Simulation summary

Within optB88-vdW, trigonal SrMn2F6(10-11) in P-31m (film thickness 7.0 Å) (remark: doubtful: it includes the strain energy of another functional's geometry) is found to have a surface energy γ of 0.66 J/m².